Relaxed structures from a DFT study of the ligand transfer O* + MoF6 → O-MoF5* + F*, which hands F to a top Sn atom (originally bonded to 5 O) on bare rutile SnO2(110)

They can include metastable forms and reference structures, such as a clean host or a free molecule. Learned potentials proposed many of the starting structures, and made any amorphous part.

A slab (F6MoO96Sn48), relaxed in r2SCAN+rVV10 with the first 72 atoms held:
151
Lattice="11.7086 0 0 4.0184 10.9974 0 0 0 30" pbc="T T F"
O 7.163 0.916 6
O 9.784 2.749 6
O 12.405 4.582 6
O 3.318 6.415 6
O 5.939 8.248 6
O 8.56 10.081 6
Sn 5.852 0 7.164
Sn 8.473 1.833 7.164
Sn 11.095 3.666 7.164
Sn 13.716 5.498 7.164
Sn 4.628 7.331 7.164
Sn 7.25 9.164 7.164
O 9.682 0.104 7.285
O 4.644 1.728 7.286
O 12.303 1.937 7.285
O 7.265 3.561 7.286
O 3.216 3.77 7.285
O 9.886 5.394 7.286
O 5.837 5.603 7.285
O 12.507 7.226 7.286
O 8.458 7.436 7.285
O 3.42 9.059 7.286
O 11.079 9.269 7.285
O 6.041 10.892 7.286
Sn 11.706 0 7.57
Sn 2.619 1.833 7.57
Sn 5.24 3.666 7.57
Sn 7.861 5.498 7.57
Sn 10.482 7.331 7.57
Sn 13.104 9.164 7.57
O 7.163 0.916 8.616
O 9.784 2.749 8.616
O 12.405 4.582 8.616
O 3.318 6.415 8.616
O 5.939 8.248 8.616
O 8.56 10.08 8.616
O 11.706 0 9.556
O 2.619 1.833 9.556
O 5.24 3.666 9.556
O 7.861 5.499 9.556
O 10.482 7.332 9.556
O 13.103 9.165 9.556
Sn 7.163 0.916 10.634
Sn 9.784 2.749 10.634
Sn 12.405 4.582 10.634
Sn 3.317 6.415 10.634
Sn 5.939 8.248 10.634
Sn 8.56 10.081 10.634
O 9.226 0.756 10.745
O 5.099 1.077 10.744
O 11.847 2.589 10.745
O 7.72 2.91 10.744
O 2.76 4.421 10.745
O 10.341 4.743 10.744
O 5.381 6.254 10.745
O 12.962 6.576 10.744
O 8.002 8.087 10.745
O 3.875 8.409 10.744
O 10.623 9.92 10.745
O 6.496 10.242 10.744
Sn 1.308 0.916 10.898
Sn 3.929 2.749 10.898
Sn 6.551 4.582 10.898
Sn 9.172 6.415 10.898
Sn 11.793 8.248 10.898
Sn 14.414 10.081 10.898
O 11.706 0 12.166
O 2.619 1.833 12.166
O 5.24 3.666 12.166
O 7.861 5.498 12.166
O 10.482 7.331 12.166
O 13.104 9.164 12.166
O 7.16 0.911 12.718
O 9.789 2.778 12.722
O 12.395 4.597 12.737
O 3.289 6.42 12.723
O 5.943 8.248 12.718
O 8.561 10.079 12.722
Sn 5.849 0.005 13.992
Sn 8.475 1.837 13.973
Sn 11.105 3.677 14.033
Sn 13.702 5.494 14.035
Sn 4.623 7.33 13.976
Sn 7.245 9.169 13.991
O 9.644 0.165 14.106
O 4.682 1.673 14.143
O 12.266 1.994 14.135
O 7.297 3.503 14.138
O 3.176 3.825 14.136
O 5.793 5.659 14.109
O 3.463 9.009 14.138
O 6.079 10.838 14.143
Sn 11.705 0.008 14.248
Sn 5.233 3.67 14.248
O 9.921 5.356 14.185
Sn 7.849 5.498 14.226
O 12.53 7.181 14.184
O 8.423 7.497 14.152
Sn 13.108 9.175 14.225
O 11.033 9.323 14.153
Sn 2.615 1.838 14.253
Sn 10.476 7.34 14.254
O 7.168 0.904 15.333
O 9.773 2.722 15.314
O 3.345 6.417 15.318
O 5.951 8.237 15.334
O 8.562 10.077 15.334
O 12.412 4.571 15.389
O 7.784 5.527 16.232
O 13.106 9.248 16.229
O 11.703 0.015 16.264
O 2.626 1.824 16.269
O 5.228 3.673 16.265
O 10.434 7.4 16.331
Sn 7.162 0.912 17.322
Sn 9.771 2.753 17.297
Sn 3.31 6.435 17.303
Sn 5.949 8.24 17.322
Sn 8.542 10.106 17.316
O 10.303 4.704 17.388
O 13.001 6.6 17.389
Sn 12.382 4.612 17.451
O 9.178 0.821 17.608
O 5.144 1.029 17.596
O 11.772 2.645 17.574
O 7.744 2.864 17.582
O 2.73 4.516 17.581
O 5.333 6.32 17.61
Sn 9.12 6.362 17.614
Sn 11.855 8.293 17.608
O 3.915 8.372 17.582
O 10.565 9.948 17.646
O 6.527 10.179 17.596
Sn 1.294 0.945 17.718
Sn 3.907 2.776 17.72
Sn 6.515 4.575 17.714
O 8.005 8.15 17.656
Sn 14.436 10.111 17.714
O 7.818 5.553 18.843
O 13.076 9.218 18.84
O 0.013 0.002 18.891
O 2.62 1.831 18.88
O 5.234 3.654 18.891
O 10.643 7.113 18.916
F 12.173 4.87 19.416
F 9.953 5.236 20.345
F 12.947 6.986 20.304
Mo 11.2 6.541 20.716
F 11.16 8.376 20.959
F 12.05 5.397 21.863
F 10.074 6.763 22.152

A slab (F6MoO96Sn48), relaxed in r2SCAN+rVV10 with the first 72 atoms held:
151
Lattice="11.7086 0 0 4.0184 10.9974 0 0 0 30" pbc="T T F"
O 7.163 0.916 6
O 9.784 2.749 6
O 12.405 4.582 6
O 3.318 6.415 6
O 5.939 8.248 6
O 8.56 10.081 6
Sn 5.852 0 7.164
Sn 8.473 1.833 7.164
Sn 11.095 3.666 7.164
Sn 13.716 5.498 7.164
Sn 4.628 7.331 7.164
Sn 7.25 9.164 7.164
O 9.682 0.104 7.285
O 4.644 1.728 7.286
O 12.303 1.937 7.285
O 7.265 3.561 7.286
O 3.216 3.77 7.285
O 9.886 5.394 7.286
O 5.837 5.603 7.285
O 12.507 7.226 7.286
O 8.458 7.436 7.285
O 3.42 9.059 7.286
O 11.079 9.269 7.285
O 6.041 10.892 7.286
Sn 11.706 0 7.57
Sn 2.619 1.833 7.57
Sn 5.24 3.666 7.57
Sn 7.861 5.498 7.57
Sn 10.482 7.331 7.57
Sn 13.104 9.164 7.57
O 7.163 0.916 8.616
O 9.784 2.749 8.616
O 12.405 4.582 8.616
O 3.318 6.415 8.616
O 5.939 8.248 8.616
O 8.56 10.08 8.616
O 11.706 0 9.556
O 2.619 1.833 9.556
O 5.24 3.666 9.556
O 7.861 5.499 9.556
O 10.482 7.332 9.556
O 13.103 9.165 9.556
Sn 7.163 0.916 10.634
Sn 9.784 2.749 10.634
Sn 12.405 4.582 10.634
Sn 3.317 6.415 10.634
Sn 5.939 8.248 10.634
Sn 8.56 10.081 10.634
O 9.226 0.756 10.745
O 5.099 1.077 10.744
O 11.847 2.589 10.745
O 7.72 2.91 10.744
O 2.76 4.421 10.745
O 10.341 4.743 10.744
O 5.381 6.254 10.745
O 12.962 6.576 10.744
O 8.002 8.087 10.745
O 3.875 8.409 10.744
O 10.623 9.92 10.745
O 6.496 10.242 10.744
Sn 1.308 0.916 10.898
Sn 3.929 2.749 10.898
Sn 6.551 4.582 10.898
Sn 9.172 6.415 10.898
Sn 11.793 8.248 10.898
Sn 14.414 10.081 10.898
O 11.706 0 12.166
O 2.619 1.833 12.166
O 5.24 3.666 12.166
O 7.861 5.498 12.166
O 10.482 7.331 12.166
O 13.104 9.164 12.166
O 7.135 0.924 12.718
O 9.82 2.754 12.724
O 12.416 4.567 12.749
O 3.301 6.383 12.724
O 5.941 8.276 12.718
O 8.547 10.099 12.735
Sn 8.478 1.836 13.956
Sn 4.623 7.328 13.956
Sn 7.257 9.169 14.021
Sn 9.863 10.991 14.021
O 9.635 0.156 14.105
O 7.313 3.512 14.11
Sn 11.109 3.681 14.055
O 9.922 5.344 14.149
Sn 13.697 5.49 14.055
O 5.805 5.665 14.105
O 12.542 7.176 14.149
O 8.418 7.494 14.133
O 3.449 8.997 14.109
O 11.038 9.326 14.133
O 4.669 1.678 14.19
Sn 2.617 1.836 14.247
O 12.276 1.983 14.194
Sn 5.257 3.677 14.207
O 3.182 3.811 14.194
Sn 7.864 5.504 14.25
Sn 13.098 9.163 14.25
O 6.079 10.851 14.19
Sn 15.708 10.985 14.207
Sn 10.481 7.334 14.256
O 7.18 0.926 15.314
O 9.763 2.728 15.319
O 3.344 6.427 15.319
O 5.924 8.235 15.314
O 12.403 4.585 15.422
O 8.564 10.075 15.379
O 5.331 3.71 16.208
O 15.652 10.927 16.208
O 7.847 5.521 16.268
O 10.464 7.358 16.27
O 13.087 9.186 16.268
O 2.618 1.834 16.36
Sn 7.166 0.923 17.297
Sn 9.785 2.741 17.304
Sn 3.325 6.411 17.304
Sn 5.931 8.247 17.297
Sn 8.559 10.083 17.413
Sn 1.199 0.848 17.518
O 5.127 1.08 17.474
O 11.817 2.574 17.468
Sn 4.031 2.828 17.518
O 2.784 4.446 17.468
Sn 12.399 4.59 17.517
O 10.333 4.66 17.527
O 13.043 6.555 17.527
O 6.484 10.216 17.474
O 9.186 0.809 17.599
O 7.752 2.855 17.607
O 5.345 6.311 17.6
O 7.932 8.146 17.605
O 3.915 8.36 17.607
O 10.593 10.006 17.605
Sn 6.588 4.611 17.728
Sn 9.178 6.413 17.716
Sn 11.793 8.242 17.716
Sn 14.374 10.056 17.728
O 11.701 0.033 18.834
O 5.211 3.682 18.835
O 7.869 5.517 18.905
O 10.483 7.331 18.875
O 13.083 9.164 18.905
O 2.798 1.576 19.049
F 12.526 4.408 19.43
F 8.341 10.396 19.496
F 4.963 1.615 20.534
F 6.037 10.548 20.529
Mo 3.335 0.805 20.605
F 2.516 1.971 21.706
F 8.033 10.831 22.021

A slab (F6MoO96Sn48), relaxed in r2SCAN+rVV10 with the first 72 atoms held:
151
Lattice="11.7086 0 0 4.0184 10.9974 0 0 0 30" pbc="T T F"
O 7.163 0.916 6
O 9.784 2.749 6
O 12.405 4.582 6
O 3.318 6.415 6
O 5.939 8.248 6
O 8.56 10.081 6
Sn 5.852 0 7.164
Sn 8.473 1.833 7.164
Sn 11.095 3.666 7.164
Sn 13.716 5.498 7.164
Sn 4.628 7.331 7.164
Sn 7.25 9.164 7.164
O 9.682 0.104 7.285
O 4.644 1.728 7.286
O 12.303 1.937 7.285
O 7.265 3.561 7.286
O 3.216 3.77 7.285
O 9.886 5.394 7.286
O 5.837 5.603 7.285
O 12.507 7.226 7.286
O 8.458 7.436 7.285
O 3.42 9.059 7.286
O 11.079 9.269 7.285
O 6.041 10.892 7.286
Sn 11.706 0 7.57
Sn 2.619 1.833 7.57
Sn 5.24 3.666 7.57
Sn 7.861 5.498 7.57
Sn 10.482 7.331 7.57
Sn 13.104 9.164 7.57
O 7.163 0.916 8.616
O 9.784 2.749 8.616
O 12.405 4.582 8.616
O 3.318 6.415 8.616
O 5.939 8.248 8.616
O 8.56 10.08 8.616
O 11.706 0 9.556
O 2.619 1.833 9.556
O 5.24 3.666 9.556
O 7.861 5.499 9.556
O 10.482 7.332 9.556
O 13.103 9.165 9.556
Sn 7.163 0.916 10.634
Sn 9.784 2.749 10.634
Sn 12.405 4.582 10.634
Sn 3.317 6.415 10.634
Sn 5.939 8.248 10.634
Sn 8.56 10.081 10.634
O 9.226 0.756 10.745
O 5.099 1.077 10.744
O 11.847 2.589 10.745
O 7.72 2.91 10.744
O 2.76 4.421 10.745
O 10.341 4.743 10.744
O 5.381 6.254 10.745
O 12.962 6.576 10.744
O 8.002 8.087 10.745
O 3.875 8.409 10.744
O 10.623 9.92 10.745
O 6.496 10.242 10.744
Sn 1.308 0.916 10.898
Sn 3.929 2.749 10.898
Sn 6.551 4.582 10.898
Sn 9.172 6.415 10.898
Sn 11.793 8.248 10.898
Sn 14.414 10.081 10.898
O 11.706 0 12.166
O 2.619 1.833 12.166
O 5.24 3.666 12.166
O 7.861 5.498 12.166
O 10.482 7.331 12.166
O 13.104 9.164 12.166
O 7.188 0.906 12.719
O 9.818 2.745 12.738
O 12.406 4.555 12.749
O 3.293 6.413 12.725
O 5.932 8.26 12.717
O 8.549 10.089 12.721
Sn 5.856 0.001 13.981
Sn 8.489 1.842 13.997
Sn 13.698 5.485 14.043
Sn 4.623 7.322 13.969
Sn 7.251 9.16 13.991
O 4.694 1.673 14.102
O 7.307 3.507 14.125
Sn 11.103 3.671 14.081
O 3.192 3.826 14.145
O 9.918 5.342 14.149
O 5.798 5.659 14.131
O 12.536 7.17 14.124
O 8.414 7.494 14.134
O 11.031 9.323 14.122
O 9.658 0.15 14.183
Sn 2.636 1.84 14.213
O 12.272 1.968 14.206
O 3.461 9.013 14.164
Sn 13.092 9.153 14.209
O 6.071 10.833 14.168
Sn 4.019 10.991 14.241
Sn 5.251 3.664 14.25
Sn 7.861 5.496 14.25
Sn 10.479 7.325 14.253
O 7.152 0.915 15.318
O 3.334 6.452 15.323
O 5.931 8.252 15.324
O 8.548 10.092 15.34
O 9.756 2.735 15.358
O 12.417 4.589 15.409
O 2.733 1.796 16.212
O 13.056 9.123 16.21
O 5.294 3.633 16.268
O 7.822 5.526 16.266
O 10.451 7.359 16.266
O 4.054 10.92 16.352
Sn 7.161 0.904 17.302
Sn 3.319 6.419 17.309
Sn 5.959 8.223 17.302
Sn 8.558 10.086 17.327
O 11.832 2.56 17.375
Sn 9.795 2.739 17.386
O 9.199 0.748 17.471
Sn 1.39 0.987 17.527
O 2.794 4.477 17.461
Sn 12.418 4.572 17.504
O 10.351 4.67 17.464
O 13.035 6.564 17.502
Sn 14.324 10.012 17.539
O 5.136 1.015 17.625
O 7.758 2.813 17.622
O 5.334 6.315 17.606
O 7.966 8.159 17.614
O 3.938 8.402 17.649
O 10.593 9.965 17.603
Sn 3.961 2.785 17.721
Sn 6.568 4.566 17.722
Sn 9.186 6.374 17.708
Sn 11.774 8.201 17.719
O 6.484 10.189 17.652
O 2.617 1.8 18.824
O 13.14 9.141 18.836
O 5.26 3.67 18.904
O 7.853 5.508 18.883
O 10.466 7.317 18.887
O 11.497 0.235 19.052
F 12.432 4.508 19.42
F 10.091 2.461 19.491
F 9.234 0.282 20.448
Mo 10.908 1.004 20.607
F 12.382 2.045 20.715
F 15.527 10.694 21.704
F 10.232 1.995 22.005

A slab (F6MoO96Sn48), relaxed in r2SCAN+rVV10 with the first 72 atoms held:
151
Lattice="11.7086 0 0 4.0184 10.9974 0 0 0 30" pbc="T T F"
O 7.163 0.916 6
O 9.784 2.749 6
O 12.405 4.582 6
O 3.318 6.415 6
O 5.939 8.248 6
O 8.56 10.081 6
Sn 5.852 0 7.164
Sn 8.473 1.833 7.164
Sn 11.095 3.666 7.164
Sn 13.716 5.498 7.164
Sn 4.628 7.331 7.164
Sn 7.25 9.164 7.164
O 9.682 0.104 7.285
O 4.644 1.728 7.286
O 12.303 1.937 7.285
O 7.265 3.561 7.286
O 3.216 3.77 7.285
O 9.886 5.394 7.286
O 5.837 5.603 7.285
O 12.507 7.226 7.286
O 8.458 7.436 7.285
O 3.42 9.059 7.286
O 11.079 9.269 7.285
O 6.041 10.892 7.286
Sn 11.706 0 7.57
Sn 2.619 1.833 7.57
Sn 5.24 3.666 7.57
Sn 7.861 5.498 7.57
Sn 10.482 7.331 7.57
Sn 13.104 9.164 7.57
O 7.163 0.916 8.616
O 9.784 2.749 8.616
O 12.405 4.582 8.616
O 3.318 6.415 8.616
O 5.939 8.248 8.616
O 8.56 10.08 8.616
O 11.706 0 9.556
O 2.619 1.833 9.556
O 5.24 3.666 9.556
O 7.861 5.499 9.556
O 10.482 7.332 9.556
O 13.103 9.165 9.556
Sn 7.163 0.916 10.634
Sn 9.784 2.749 10.634
Sn 12.405 4.582 10.634
Sn 3.317 6.415 10.634
Sn 5.939 8.248 10.634
Sn 8.56 10.081 10.634
O 9.226 0.756 10.745
O 5.099 1.077 10.744
O 11.847 2.589 10.745
O 7.72 2.91 10.744
O 2.76 4.421 10.745
O 10.341 4.743 10.744
O 5.381 6.254 10.745
O 12.962 6.576 10.744
O 8.002 8.087 10.745
O 3.875 8.409 10.744
O 10.623 9.92 10.745
O 6.496 10.242 10.744
Sn 1.308 0.916 10.898
Sn 3.929 2.749 10.898
Sn 6.551 4.582 10.898
Sn 9.172 6.415 10.898
Sn 11.793 8.248 10.898
Sn 14.414 10.081 10.898
O 11.706 0 12.166
O 2.619 1.833 12.166
O 5.24 3.666 12.166
O 7.861 5.498 12.166
O 10.482 7.331 12.166
O 13.104 9.164 12.166
O 7.151 0.926 12.716
O 9.815 2.755 12.726
O 12.413 4.57 12.747
O 3.302 6.387 12.726
O 5.933 8.262 12.717
O 8.552 10.093 12.721
Sn 5.854 0 13.991
Sn 8.48 1.838 13.969
Sn 4.621 7.327 13.97
Sn 7.249 9.162 13.991
O 9.637 0.157 14.12
O 7.31 3.509 14.115
Sn 11.11 3.679 14.053
Sn 13.698 5.489 14.053
O 5.803 5.663 14.12
O 8.415 7.495 14.131
O 3.453 8.999 14.115
O 11.039 9.329 14.131
O 4.675 1.672 14.167
Sn 2.618 1.833 14.244
O 12.275 1.983 14.184
Sn 5.253 3.673 14.217
O 3.182 3.812 14.184
O 9.922 5.345 14.151
O 12.541 7.176 14.151
O 6.083 10.844 14.167
Sn 15.714 10.987 14.217
Sn 7.864 5.501 14.252
Sn 10.481 7.334 14.255
Sn 13.1 9.163 14.252
O 7.161 0.923 15.328
O 9.761 2.732 15.321
O 3.341 6.43 15.322
O 5.933 8.251 15.329
O 8.564 10.075 15.331
O 12.403 4.584 15.418
O 5.32 3.67 16.222
O 15.694 10.923 16.222
O 2.636 1.807 16.321
O 7.843 5.52 16.27
O 10.453 7.374 16.269
O 13.09 9.188 16.27
Sn 7.156 0.923 17.316
Sn 9.783 2.739 17.305
Sn 3.327 6.411 17.306
Sn 5.935 8.256 17.316
Sn 8.572 10.063 17.313
O 11.806 2.575 17.453
O 2.787 4.456 17.454
Sn 12.404 4.583 17.514
O 10.334 4.66 17.518
O 13.043 6.554 17.519
O 9.183 0.805 17.599
Sn 1.227 0.874 17.559
O 5.1 1.033 17.567
Sn 3.997 2.811 17.559
O 7.751 2.85 17.608
O 5.35 6.312 17.6
O 7.948 8.151 17.627
O 3.92 8.359 17.61
O 10.583 9.994 17.627
O 6.537 10.226 17.568
Sn 6.576 4.6 17.733
Sn 9.184 6.398 17.718
Sn 11.805 8.23 17.718
Sn 14.389 10.063 17.733
O 0.021 0.003 18.846
O 5.23 3.644 18.845
O 2.622 1.829 18.936
O 7.863 5.516 18.901
O 10.49 7.321 18.874
O 13.086 9.169 18.901
F 12.513 4.426 19.428
F 4.621 1.188 20.514
F 6.554 10.731 20.516
Mo 2.824 1.544 20.786
F 1.039 1.786 21.059
F 3.213 3.303 21.052
F 3.058 1.214 22.576

A slab (F6MoO96Sn48), relaxed in r2SCAN+rVV10 with the first 72 atoms held:
151
Lattice="11.7086 0 0 4.0184 10.9974 0 0 0 30" pbc="T T F"
O 7.163 0.916 6
O 9.784 2.749 6
O 12.405 4.582 6
O 3.318 6.415 6
O 5.939 8.248 6
O 8.56 10.081 6
Sn 5.852 0 7.164
Sn 8.473 1.833 7.164
Sn 11.095 3.666 7.164
Sn 13.716 5.498 7.164
Sn 4.628 7.331 7.164
Sn 7.25 9.164 7.164
O 9.682 0.104 7.285
O 4.644 1.728 7.286
O 12.303 1.937 7.285
O 7.265 3.561 7.286
O 3.216 3.77 7.285
O 9.886 5.394 7.286
O 5.837 5.603 7.285
O 12.507 7.226 7.286
O 8.458 7.436 7.285
O 3.42 9.059 7.286
O 11.079 9.269 7.285
O 6.041 10.892 7.286
Sn 11.706 0 7.57
Sn 2.619 1.833 7.57
Sn 5.24 3.666 7.57
Sn 7.861 5.498 7.57
Sn 10.482 7.331 7.57
Sn 13.104 9.164 7.57
O 7.163 0.916 8.616
O 9.784 2.749 8.616
O 12.405 4.582 8.616
O 3.318 6.415 8.616
O 5.939 8.248 8.616
O 8.56 10.08 8.616
O 11.706 0 9.556
O 2.619 1.833 9.556
O 5.24 3.666 9.556
O 7.861 5.499 9.556
O 10.482 7.332 9.556
O 13.103 9.165 9.556
Sn 7.163 0.916 10.634
Sn 9.784 2.749 10.634
Sn 12.405 4.582 10.634
Sn 3.317 6.415 10.634
Sn 5.939 8.248 10.634
Sn 8.56 10.081 10.634
O 9.226 0.756 10.745
O 5.099 1.077 10.744
O 11.847 2.589 10.745
O 7.72 2.91 10.744
O 2.76 4.421 10.745
O 10.341 4.743 10.744
O 5.381 6.254 10.745
O 12.962 6.576 10.744
O 8.002 8.087 10.745
O 3.875 8.409 10.744
O 10.623 9.92 10.745
O 6.496 10.242 10.744
Sn 1.308 0.916 10.898
Sn 3.929 2.749 10.898
Sn 6.551 4.582 10.898
Sn 9.172 6.415 10.898
Sn 11.793 8.248 10.898
Sn 14.414 10.081 10.898
O 11.706 0 12.166
O 2.619 1.833 12.166
O 5.24 3.666 12.166
O 7.861 5.498 12.166
O 10.482 7.331 12.166
O 13.104 9.164 12.166
O 7.188 0.905 12.719
O 9.818 2.745 12.738
O 12.406 4.555 12.749
O 3.293 6.413 12.725
O 5.932 8.26 12.717
O 8.549 10.089 12.721
Sn 5.856 0.002 13.981
Sn 8.489 1.842 13.997
Sn 13.698 5.485 14.043
Sn 4.623 7.322 13.969
Sn 7.251 9.161 13.991
O 4.694 1.673 14.103
O 7.307 3.507 14.125
Sn 11.103 3.672 14.081
O 3.192 3.826 14.145
O 9.918 5.342 14.149
O 5.798 5.659 14.131
O 12.536 7.17 14.124
O 8.414 7.494 14.134
O 11.031 9.323 14.123
O 9.658 0.15 14.184
Sn 2.636 1.84 14.213
O 12.272 1.968 14.206
O 3.461 9.013 14.165
Sn 13.092 9.153 14.209
O 6.071 10.833 14.168
Sn 4.018 10.991 14.241
Sn 5.251 3.664 14.25
Sn 7.861 5.496 14.25
Sn 10.479 7.326 14.253
O 7.152 0.915 15.318
O 3.334 6.452 15.323
O 5.931 8.252 15.324
O 8.548 10.092 15.34
O 9.757 2.735 15.358
O 12.417 4.589 15.409
O 2.733 1.796 16.212
O 13.056 9.123 16.21
O 5.294 3.633 16.268
O 7.822 5.526 16.266
O 10.451 7.36 16.266
O 4.054 10.92 16.353
Sn 7.161 0.904 17.301
Sn 3.319 6.419 17.308
Sn 5.959 8.223 17.302
Sn 8.558 10.086 17.327
O 11.832 2.561 17.375
Sn 9.795 2.738 17.386
O 9.199 0.748 17.471
Sn 1.391 0.987 17.527
O 2.794 4.477 17.462
Sn 12.418 4.572 17.505
O 10.351 4.67 17.465
O 13.035 6.564 17.503
Sn 14.324 10.012 17.54
O 5.136 1.015 17.625
O 7.758 2.813 17.622
O 5.334 6.316 17.607
O 7.967 8.159 17.614
O 3.937 8.402 17.65
O 10.592 9.965 17.603
Sn 3.961 2.785 17.721
Sn 6.569 4.566 17.721
Sn 9.186 6.374 17.708
Sn 11.774 8.201 17.719
O 6.484 10.189 17.653
O 2.617 1.8 18.824
O 13.14 9.141 18.837
O 5.26 3.67 18.904
O 7.853 5.509 18.883
O 10.466 7.317 18.887
O 11.496 0.235 19.053
F 12.431 4.507 19.421
F 10.09 2.46 19.491
F 9.234 0.28 20.45
Mo 10.907 1.004 20.607
F 12.383 2.043 20.717
F 15.526 10.695 21.706
F 10.23 1.999 22.002

A slab (F6MoO96Sn48), relaxed in r2SCAN+rVV10 with the first 72 atoms held:
151
Lattice="11.7086 0 0 4.0184 10.9974 0 0 0 30" pbc="T T F"
O 7.163 0.916 6
O 9.784 2.749 6
O 12.405 4.582 6
O 3.318 6.415 6
O 5.939 8.248 6
O 8.56 10.081 6
Sn 5.852 0 7.164
Sn 8.473 1.833 7.164
Sn 11.095 3.666 7.164
Sn 13.716 5.498 7.164
Sn 4.628 7.331 7.164
Sn 7.25 9.164 7.164
O 9.682 0.104 7.285
O 4.644 1.728 7.286
O 12.303 1.937 7.285
O 7.265 3.561 7.286
O 3.216 3.77 7.285
O 9.886 5.394 7.286
O 5.837 5.603 7.285
O 12.507 7.226 7.286
O 8.458 7.436 7.285
O 3.42 9.059 7.286
O 11.079 9.269 7.285
O 6.041 10.892 7.286
Sn 11.706 0 7.57
Sn 2.619 1.833 7.57
Sn 5.24 3.666 7.57
Sn 7.861 5.498 7.57
Sn 10.482 7.331 7.57
Sn 13.104 9.164 7.57
O 7.163 0.916 8.616
O 9.784 2.749 8.616
O 12.405 4.582 8.616
O 3.318 6.415 8.616
O 5.939 8.248 8.616
O 8.56 10.08 8.616
O 11.706 0 9.556
O 2.619 1.833 9.556
O 5.24 3.666 9.556
O 7.861 5.499 9.556
O 10.482 7.332 9.556
O 13.103 9.165 9.556
Sn 7.163 0.916 10.634
Sn 9.784 2.749 10.634
Sn 12.405 4.582 10.634
Sn 3.317 6.415 10.634
Sn 5.939 8.248 10.634
Sn 8.56 10.081 10.634
O 9.226 0.756 10.745
O 5.099 1.077 10.744
O 11.847 2.589 10.745
O 7.72 2.91 10.744
O 2.76 4.421 10.745
O 10.341 4.743 10.744
O 5.381 6.254 10.745
O 12.962 6.576 10.744
O 8.002 8.087 10.745
O 3.875 8.409 10.744
O 10.623 9.92 10.745
O 6.496 10.242 10.744
Sn 1.308 0.916 10.898
Sn 3.929 2.749 10.898
Sn 6.551 4.582 10.898
Sn 9.172 6.415 10.898
Sn 11.793 8.248 10.898
Sn 14.414 10.081 10.898
O 11.706 0 12.166
O 2.619 1.833 12.166
O 5.24 3.666 12.166
O 7.861 5.498 12.166
O 10.482 7.331 12.166
O 13.104 9.164 12.166
O 7.188 0.906 12.719
O 9.818 2.746 12.738
O 12.406 4.555 12.749
O 3.293 6.413 12.725
O 5.932 8.26 12.717
O 8.549 10.089 12.721
Sn 5.856 0.001 13.981
Sn 8.489 1.842 13.997
Sn 13.698 5.485 14.044
Sn 4.623 7.322 13.969
Sn 7.251 9.16 13.991
O 4.694 1.673 14.102
O 7.307 3.507 14.124
Sn 11.103 3.671 14.081
O 3.192 3.826 14.144
O 9.918 5.342 14.148
O 5.798 5.658 14.13
O 12.537 7.17 14.123
O 8.414 7.493 14.132
O 11.031 9.323 14.121
O 9.658 0.15 14.183
Sn 2.636 1.839 14.213
O 12.272 1.968 14.205
O 3.461 9.013 14.164
Sn 13.092 9.153 14.209
O 6.071 10.833 14.167
Sn 4.019 10.991 14.241
Sn 5.251 3.664 14.251
Sn 7.861 5.496 14.25
Sn 10.479 7.325 14.253
O 7.151 0.916 15.318
O 3.333 6.452 15.323
O 5.931 8.252 15.324
O 8.548 10.092 15.34
O 9.756 2.735 15.358
O 12.417 4.589 15.409
O 2.733 1.796 16.212
O 13.057 9.123 16.21
O 5.295 3.632 16.268
O 7.823 5.525 16.266
O 10.452 7.359 16.266
O 4.054 10.92 16.352
Sn 7.161 0.904 17.302
Sn 3.318 6.419 17.309
Sn 5.959 8.223 17.302
Sn 8.558 10.086 17.327
O 11.832 2.56 17.374
Sn 9.795 2.739 17.386
O 9.2 0.748 17.471
Sn 1.391 0.986 17.527
O 2.794 4.477 17.461
Sn 12.419 4.571 17.504
O 10.351 4.67 17.465
O 13.035 6.563 17.502
Sn 14.324 10.011 17.54
O 5.136 1.014 17.625
O 7.758 2.813 17.622
O 5.334 6.315 17.606
O 7.966 8.159 17.614
O 3.938 8.402 17.649
O 10.593 9.965 17.604
Sn 3.961 2.785 17.721
Sn 6.568 4.566 17.722
Sn 9.186 6.374 17.708
Sn 11.774 8.201 17.72
O 6.484 10.189 17.652
O 2.616 1.8 18.824
O 13.14 9.141 18.837
O 5.26 3.669 18.904
O 7.854 5.507 18.883
O 10.466 7.317 18.887
O 11.495 0.235 19.051
F 12.432 4.506 19.42
F 10.091 2.461 19.491
F 9.23 0.285 20.444
Mo 10.905 1.002 20.607
F 12.381 2.042 20.716
F 15.522 10.69 21.703
F 10.231 1.993 22.006
